Computed values

Compound; Case; Method; Remark; Result
amorphous In-Ga-Zn oxide (In:Ga:Zn = 3:1:2); "In atom (neighbours O at 2.13, 2.20, 2.23 and 2.27 Å; H at 1.79 Å; nearest metal Ga at 2.97 Å; 1.79 Å from the defect) at an O vacancy with one H 2.7 Å away (charge 0; as H on metal; the missing O was bonded to 1 In, 1 Ga and 2 Zn; the metals nearest to the vacant site are Ga at 1.7 Å, In at 2.0 Å, Zn at 2.8 Å, Zn at 3.0 Å and Zn at 3.0 Å)"; DFT (r2SCAN); "a learned potential made the glass; it may ionize in a larger cell; this form is never the stable one in HSE06"; "s-channel spin population in the atom's projector augmented-wave sphere 0.014 electrons; l = 1 projected spin population in the atom's PAW augmentation sphere 0.053 electrons; l = 2 spin population in the atom's PAW augmentation sphere 0.015 electrons"
In-Ga-Zn oxide (amorphous, 4:2:3 metal atomic ratio); "In atom (neighbours O at 2.06, 2.07, 2.11, 2.11 and 2.45 Å; nearest metal Zn at 3.19 Å; 5.25 Å from the defect) at an O vacancy holding one H (charge 0; as H on metal; the missing O was bonded to 3 In and 1 Zn; nearest metals In at 1.9 Å, In at 2.4 Å, Zn at 2.5 Å, In at 2.6 Å and Zn at 3.6 Å)"; DFT (r2SCAN); "a learned potential made the glass; it may ionize in a larger cell; this form is never the stable one in HSE06"; "s-channel spin population in the atom's projector augmented-wave sphere 0.006 electrons; l = 1 projected spin population in the atom's PAW augmentation sphere 0.002 electrons; l = 2 spin population in the atom's PAW augmentation sphere 0.000 electrons"
In-Ga-Zn oxide (amorphous, 5:1:6 metal atomic ratio); "In atom (neighbours O at 2.00, 2.06, 2.08 and 2.09 Å; nearest metal Zn at 3.03 Å; 2.82 Å from the defect) at an O vacancy with one H 3.5 Å away (charge 0; as H on metal; the missing O was bonded to 3 In; the metals nearest to the vacant site are In at 2.0 Å, In at 2.3 Å, In at 2.5 Å, In at 2.8 Å and Zn at 3.4 Å)"; LAK on r²SCAN geometries; "a learned potential made the glass; it may ionize in a larger cell; this form is never the stable one in HSE06"; "s-channel spin population in the atom's projector augmented-wave sphere 0.001 electrons; l = 1 projected spin population in the atom's PAW augmentation sphere 0.000 electrons; l = 2 spin population in the atom's PAW augmentation sphere 0.002 electrons"
amorphous Ga-Zn oxide (Ga:Zn = 5:1); "O atom (neighbours Ga at 1.86 Å (which has 5 O), Ga at 1.87 Å (3 O), Ga at 1.87 Å (4 O); 2.99 Å from the defect) at an O vacancy with one H 2.3 Å away (charge 0; as H on metal; the missing O was bonded to 3 Ga; the metals nearest to the vacant site are Ga at 1.8 Å, Ga at 2.0 Å, Ga at 2.2 Å, Ga at 3.1 Å and Zn at 3.4 Å)"; DFT (r2SCAN); "a learned potential made the glass; this form is never the stable one in HSE06"; "s-channel spin population in the atom's projector augmented-wave sphere 0.006 electrons; l = 1 projected spin population in the atom's PAW augmentation sphere 0.035 electrons"